Q: What does r2SCAN molecular dynamics give for the recoil ejection of S from the surface of initially clean Cu(111) with 9.1 S atoms added per nm² (0.66 nm² slab at 0 K, outermost S launched along the outward normal, 3 bonds to substrate Cu) (remark: not checked against measurements)?
A: The outward E_kin of S after escape (estimate for 6.884 eV recoil) is 0.17 eV and the outward E_kin of S after escape (estimate for 8.805 eV recoil) is 2.33 eV.

Q: What does HSE06 on r2SCAN geometries give for a Zn atom (bonded to 5 O at 1.92 to 2.50 Å) in amorphous mixed oxide of indium, gallium and zinc in the atomic proportions 2:1:3 (undefected host, quenched structure no. 5) (remark: such values missed their lab check; a learned potential made the glass)?
A: The nuclear quadrupole coupling constant C_Q of ⁶⁷Zn is 12.2 MHz.

Q: What does harmonic transition-state theory on optB88-vdW//rev-vdW-DF2 give for the reaction AlCl3* → AlCl2* + Cl* on Al-terminated RuAl(100) precovered with 2.5 Me-amd per nm² (1.61 nm² cell, Me-amd: N,N'-dimethylacetamidinate) (remark: the same calculation in rev-vdW-DF2 missed its lab check on clean surfaces' barriers; the barrier may be too high, as the path starts above the reactants' lowest state; the saddle has no imaginary mode on a rigid slab; may be too fast, as any rise to the separated fragments isn't counted)?
A: The log10 γ (reaction probability per gas-phase collision with the surface, no blocking by the layer, 300 °C) is 0.0.

Task: estimate the DD-r2SCAN result for the vacancy–Ag complex (VZn–AgZn) in wurtzite ZnO [P63mc] (most stable geometry for each charge state) (remark: not checked against measurements).
Answer: lowest eigenvalue of the elastic dipole tensor in charge state 0 (positive for lattice expansion) -3.5 eV, intermediate principal elastic dipole component, charge 0 (sign convention: positive = expansive) 5.1 eV and highest principal component of the elastic dipole tensor, P_max (charge state 0, positive for expansion of the host) 6.9 eV

Task: estimate the DFT-HSE06 result for the O–Hf complex (O_i–Hf_Y) in cubic Y2O3 [Ia-3] (charge 0, spin 1/2, on the Y site with 6 O at a mean 2.28 Å, about C1 symmetry, nucleus: O with 1 Hf at 2.14 Å and 3 Y at 2.22 to 2.34 Å, 2.51 Å from the atom with the most spin) (remark: this charge is never the stable one).
Answer: ¹⁷O isotropic hyperfine coupling constant -3.60 MHz, ¹⁷O dipolar hyperfine coupling T (A∥ = a_iso + 2T) -3.36 MHz, nuclear quadrupole coupling constant of ¹⁷O -1.84 MHz, electric field gradient asymmetry parameter 0.86, Voronoi spin population of the atom 0.016 electrons and s-orbital spin population in the atom's PAW sphere 0.001 electrons

Q: What does DLPNO-CCSD(T)/CBS//B3LYP-D4 plus ωB97M-V/SMD solvation with no outer waters give for the binding of neutral C2H2O4 to [Pt(OH)4(H2O)2] in water yielding [Pt(C2O4)(OH)2(H2O)2] and 2 H2O (ligand, in any protonation state: oxalate) (remark: not checked against measurements, and ωB97M-V/SMD's mean absolute error on binding constants is 9.3 log units)?
A: The common logarithm of the reaction equilibrium constant at 25 °C is 14.6.

Task: estimate the HSE06 on r2SCAN geometries result for an In atom (bonded to 6 O; 2.70 Å from the defect) at an O vacancy (charge +2; the missing O was bonded to 3 In; nearest metals In at 2.2 Å, In at 2.4 Å, In at 2.7 Å, Zn at 2.9 Å and In at 3.4 Å) in amorphous indium zinc oxide with an atomic In:Zn ratio of 5:1 (remark: such values missed their lab check, which had only other elements; a learned potential made the glass).
Answer: ¹¹⁵In nuclear quadrupole coupling constant (C_Q) -263 MHz

Q: What does r2SCAN ΔSCF on r2SCAN+rVV10 geometries give for a surface F atom (bonded to 2 Hf, and to Zr of the adsorbate; 0.4 Å below the adsorbate-free surface's top heavy atom; F-Hf 2.05 to 2.57 Å, F-adsorbate Zr 2.50 Å) beside intact adsorbed Zr(NMe2)4 on fluorinated m-HfO2(-111) at a coverage of 18.3 F atoms nm⁻² (surface coverage 0.76 nm⁻²) (remark: its lab check passed, but had no case like this; the surface is metastable, as it has a lower form; a bond of the surface opens)?
A: The F 1s binding energy (referenced to the vacuum level of the adsorbate-free surface, calibrated to one measured line) is 692.36 eV.